crystal  space group  theory  magnetic moment [μB/atom]
RbPt4Ga4  I4/m  r2SCAN  0.00